Simulation summary

Q: What does rev-vdW-DF2 give for the reaction RuH* → Ru* + H* on Al-terminated RuAl(100) (remark: this method missed its lab check)?
A: The activation energy from the adsorbed reactant is 0.73 eV.

Task: estimate the optB88-vdW//rev-vdW-DF2 result for the reaction CHOH* → COH* + H* on Si-terminated NiSi2(111) (remark: the same calculation in rev-vdW-DF2 missed its lab check).
Answer: activation energy from the adsorbed reactant 1.45 eV